{"formula": "HfO2", "sg": "Pca21", "case": "C on O's site, charge +3, spin 1/2, on the O site with 4 Hf at a mean 2.18 Å, about C1 symmetry, nucleus: Hf with 7 O at 2.03 to 2.28 Å, 4.77 Å from the atom with the most spin", "xc": "PBEsol on HSE06 geometries", "remark": "the electron may be partly the host's own; the isotropic part lacks core polarization", "isotropic hyperfine coupling constant of ¹⁷⁷Hf [MHz]": 14.9, "axial hyperfine constant b of hafnium-177 with A∥ = a + 2b [MHz]": 0.80}